| Formula | Symmetry | System | Method | Remark | Result | experiment |
|---|---|---|---|---|---|---|
| silicon dioxide (SiO₂) | - | (110)-cut slab, about 12 Å thick | GGA-PBE | - | electron affinity (EA) 4.10 eV | - |
| (11-20)-oriented Ta₂CSe surface | #187 | 6.4 Å film | SevenNet-0 (machine-learned potential) | - | γ_surf 1.27 J m-2 | - |
| LaNi₂As₂ | #129 | - | GGA-PBEsol | - | electronic density of states near the Fermi level (within about 0.2 eV) 0.414 states/eV per atom | - |
| MgBi2O6 | P42/mnm | (100) surface, 4.9 Å film | r²SCAN | - | average nearest-neighbour interatomic distance 2.028 Å; geometric slab thickness excluding atomic radii 4.559 Å; separation of the closest pair of atoms 1.979 Å | - |
| sodium niobium oxide (NaNbO₃) | - | (10-11)-cut slab, about 9 Å thick, with Se for the outermost O | GGA-PBEsol | - | calculated E_g (direct) 2.508 eV | - |
| ordered Hf₀.₅Zr₀.₅GeS | #99 | bromine dopant on a sulfur site (next to 4 Hf and 1 Zr), 1 in 8 | r²SCAN | - | cell length a 3.651 Å; cell parameter along the c axis 8.033 Å; mean dopant-site bond length (CN = 5) 2.837 Å; volumetric strain based on volume per atom 1.807 % | - |
| ordered In₀.₅Ga₀.₅AlO₃ | #146 | lead dopant on an aluminum site (site 2 of 2), 1 in 8 | GGA-PBEsol | - | cell length a 5.113 Å; cell parameter along the c axis 13.46 Å; mean dopant-site bond length (CN = 6) 2.272 Å; volumetric strain based on volume per atom 3.353 % | - |
| rock-salt YBi | Fm-3m | - | LDA | - | electronic density of states near the Fermi level (within about 0.2 eV) 0.153 states/eV per atom; mean carrier speed at the Fermi energy 7.313 10⁵ m/s | - |
| (11-20)-oriented ordered Rb₀.₅K₀.₅Cl surface | #166 | 4.5 Å film | PBE0@PBE | - | calculated band gap E_g 6.52 eV | - |
| Mg₄SnPbP₄ | #121 | - | MACE-MPA-0 (machine-learned potential) | doubtful: the cell and its end members may not have kept one structure | Mg₂PbP₂–Mg₂SnP₂ mixing energy (P-4m2 endmembers as reference) 2.907 meV/atom | - |
| InAlN2 | Pmc21 | (010) surface, 11.6 Å film | GGA-PBE | - | γ_surf 1.45 J m-2 | - |
| InGa3Te4 | P3m1 | Cl substituting for Te (site 2 of 4), 6.25% Cl | PBE+D3(BJ) | - | cell length a 4.136 Å; cell parameter along the c axis 16.70 Å; mean dopant-site bond length (CN = 3) 2.627 Å; volumetric strain based on volume per atom -0.369 % | - |
| (0 0 1)-oriented AlCu surface | #12 | 4.3 Å film | r²SCAN | - | calculated band gap E_g 0.00 eV | bulk AlCu (body-centered orthorhombic): band gap = 0 eV (metallic, no gap) |
| (0 1 0)-oriented ordered Co₂Si₀.₅Ge₀.₅ surface | #11 | 7.4 Å film | GGA-PBEsol | - | electron work function 4.90 eV | - |
| SnGeSiN4 | Pm | neutral Sn-on-Ge antisite (site 1 of 2), 28-atom cell, from the pure elements | GGA-PBEsol | doubtful: it includes the strain energy of another functional's geometry | formation energy 1.42 eV | - |
| MgZn₂Cd₃O₆ | #8 | - | r²SCAN | doubtful: it includes the strain energy of another functional's geometry | formation enthalpy -1.60 eV atom⁻¹ | - |